DFT results

optB88-vdW//rev-vdW-DF2 predicts that H abstraction from Ru(acac)3* by the Ru(10-15) surface to form Ru(CH₃C(O)CHC(CH₂)O)(acac)2* and H* (acac: acetylacetonate) (remark: this method puts whole depositions too far uphill) has a reaction energy (each species adsorbed separately) of -0.68 eV.